formula  case  functional  remark  result
BF₂ on Mo(321)  -  rev-vdW-DF2  -  net Bader charge of the adsorbate -0.66 e; ΔΦ (after minus before adsorption) at one adsorbate per 1.11 nm² 0.15 eV; maximum harmonic vibrational wavenumber of the adsorbate 1004 cm⁻¹
ClF3 adsorbed on α-cristobalite SiO2(101) with 2.4 OSiMe3 and 2.4 OH per nm²  coverage 0.61 per nm², intact  r²SCAN+rVV10  distant slab atoms move, so it may depend on the cell's size; one of several forms of this termination; at best metastable, as a reacted form is lower in r2SCAN+rVV10  net Bader charge of the adsorbate -0.10 e; ΔE_vac on adsorption 0.17 eV
SiMe3(OMe) adsorbed on Ru(0001), with a quarter layer of O in hcp hollows (2×2)  molecular adsorbate, areal density 0.99 nm⁻²  r²SCAN+rVV10  -  net Bader charge of the adsorbate 0.05 e; ΔΦ_ads -1.19 eV
SiMeCl3 adsorbed on hydroxylated monoclinic HfO2(-111), with 2.3 terminal OH and 2.3 bridging OH per nm²  molecular adsorbate, areal density 0.76 nm⁻²  r²SCAN+rVV10  at best metastable, as a reacted form is lower in r2SCAN+rVV10  net Bader charge of the adsorbate 0.07 e; ΔE_vac on adsorption 0.06 eV
SiCl2 adsorbed on bare Ir(111)  coverage 0.98 per nm², intact  r²SCAN+rVV10  a lower site may have been missed; at best metastable, as a reacted form is lower in r2SCAN+rVV10  net Bader charge of the adsorbate 0.90 e; ΔΦ_ads -0.14 eV
atomic Cl adsorbed on Rh(111) precovered with 6.0 I per nm²  1.01 nm² cell  rev-vdW-DF2  -  net Bader charge of the adsorbate -0.48 e; work-function difference between the surface with and without the adsorbate 0.19 eV; maximum harmonic vibrational wavenumber of the adsorbate 252 cm⁻¹
cyclo-CH(SiI₂)CHCHCHCH adsorption structure on CoSi(100) with Co/Si surface termination  -  rev-vdW-DF2  a bond is so stretched that an adsorbate may be little more than its pieces  net Bader charge of the adsorbate -0.75 e; ΔΦ (after minus before adsorption) at one adsorbate per 1.17 nm² -0.44 eV; maximum harmonic vibrational wavenumber of the adsorbate 3088 cm⁻¹
TaCp(CO) adsorbed on Si-terminated TaSi2(10-12)  -  rev-vdW-DF2  the surface itself rearranges  net Bader charge of the adsorbate -0.80 e; ΔΦ (after minus before adsorption) at one adsorbate per 1.53 nm² -0.64 eV; maximum harmonic vibrational wavenumber of the adsorbate 3158 cm⁻¹